DFT results

| formula | system | theory | Hirshfeld charge on the Sb atom [e] | Hirshfeld charge on each Cl atom [e] | Hirshfeld charge on the diisopropylamido ligand [e] | Hirshfeld spin population on the Sb atom | Hirshfeld spin population on each Cl atom | Hirshfeld spin population on the diisopropylamido ligand |
|---|---|---|---|---|---|---|---|---|
| gaseous SbCl2(NiPr2)⁻ | doublet, anion of: dichloro(diisopropylamido)antimony | ωB97X-D3(BJ) | 0.29 | -0.46 | -0.36 | 0.77 | 0.04 | 0.14 |